compound  symmetry  system  functional  remark  result  experiment
HfSeTe  P3m1  2D slab, 4 layers  PBE+D3(BJ)  doubtful  E_vac − EF 4.75 eV  -
ZrTa4C5  R-3m  N substituting for C (site 2 of 3), 1 in 20  GGA-PBEsol  doubtful  substitution energy -1.56 eV  -
Li2Zn2PAs  R3m  (11-20) surface, 6.2 Å film  GGA-PBE  -  surface energy σ 0.54 J/m^2  -
Ga₄Se₃S  Imm2  neutral vacancy on the Se sublattice (site 1 of 3), 32-atom cell  PBE+D3(BJ)  -  average outward movement of the atoms coordinating the defect site -0.087 Å; max. displacement of host atoms 0.491 Å  -
CaSc₂CO₂  I4/mmm  neutral vacancy on the O sublattice, 30-atom cell, from the pure elements  SevenNet-l3i5 (machine-learned potential)  -  ΔEf 6.70 eV  -
AuCuSn₂  P3m1  -  r²SCAN  -  D(E) averaged from about 0.4 eV below to about 0.4 eV above EF 0.315 states/eV per atom  -
C16 Zr2Ni  I4/mcm  (101) surface, 8.2 Å film  GGA-PBE  -  surface energy σ 1.75 J/m^2  -
chalcopyrite CuInTe₂  -  (110) surface, 4.5 Å film  GGA-PBE  -  average nearest-neighbor distance 2.608 Å; slab thickness d between the centres of the outermost atoms 2.777 Å; shortest interatomic distance d_min 2.532 Å  -
CrSBr  Pmmn  neutral vacancy on the Cr sublattice, 36-atom cell  rVV10  -  net spin magnetisation per cell 30 μ_B; maximum spin magnetic moment on a single atom 2.679 μ_B  -
corundum-type Ga₂O₃  -  (0001) surface, 6.7 Å film  PBE0@PBE  -  calculated E_gap 5.63 eV  bulk Ga2O3 (α, corundum, R-3c): band gap = 5.1 eV
Ga₂S₂Te  I4₁md  neutral vacancy on the Te sublattice, 30-atom cell, from the pure elements  PET-OMat-S+D3(BJ) (machine-learned potential)  -  ΔEf 2.08 eV  -
IrO₂  P4₂/mnm  Cr substitutional on Ir, 1 in 8  r²SCAN  -  D(E) averaged from about 0.4 eV below to about 0.4 eV above EF 0.401 states/eV per atom; spin polarization around the Fermi energy 3.98 %  -
TiPdSi  F4̄3m  (110) surface, 8.2 Å film  HSE03  doubtful: the step to a band edge, which was taken from another method's bands, may not hold here  electron affinity (EA) 3.86 eV  -
MgCdGe₂P₄  I4̄  -  MACE-MPA-0+D3(BJ) (machine-learned potential)  -  E_f -0.18 eV atom⁻¹  -
GeSn₂N₄  Pm  Al substitutional on Sn (site 1 of 4), 25% Al  PBE+D3(BJ)  doubtful: the moment doesn't fit the electron count, so bands are partly filled on this k-mesh  net spin magnetisation per cell 0.662 μ_B; maximum spin magnetic moment on a single atom 0.205 μ_B  -
HfZr₂TiO₈  I4̄  neutral vacancy on the Zr sublattice (4-fold site), 24-atom cell, from the pure elements  MACE-MPA-0+D3(BJ) (machine-learned potential)  -  ΔEf 14.58 eV  -
ScAl₃O₆  R3  -  GGA-PBEsol  -  K0 219 GPa  -
Ni₃Zn₂Ga  P4/mmm  (110) surface, 3.9 Å film  r²SCAN  -  D(E) averaged from about 0.2 eV below to about 0.2 eV above EF 0.628 states/eV per atom  -
wurtzite GaSb  P63mc  (11-20) surface, 10.8 Å film  HSE06@PBE  -  electron affinity (EA) 3.65 eV  GaSb (F-43m): electron affinity = 4.06 eV (approximate value)
K₄Mg₃NiF₁₂  Im3̄m  -  PET-OMat-S+D3(BJ) (machine-learned potential)  -  Hill shear modulus 45.10 GPa; E_VRH 112.3 GPa; highest zone-center phonon frequency of the computed cell 497.4 1/cm; mixing enthalpy with respect to Pm3̄m KNiF₃ and Pm3̄m KMgF₃ -0.993 meV/atom; Hill-averaged Poisson ratio 0.245; polycrystalline P-wave velocity 6.367 km s⁻¹  -
Al₃PAs₂  P3m1  -  HSE06+D3(BJ)  -  calculated widest band gap in the vicinity of the Fermi level 2.093 eV; calculated HOMO-LUMO gap 2.093 eV  -
Mg3CdZn2O6  Cm  neutral Cd-on-Zn antisite (site 1 of 2), 36-atom cell  GGA-PBE  -  average outward movement of the atoms coordinating the defect site 0.178 Å; max. displacement of host atoms 0.203 Å  -
Ga₃Sn  Cm  (010) surface, 5.2 Å film  GGA-PBE  -  D(E) averaged from about 0.2 eV below to about 0.2 eV above EF 0.609 states/eV per atom  -
Si₂CGe  I4̄2d  (110) surface, 8.8 Å film  r²SCAN  -  E_vac − E_VBM 4.90 eV  -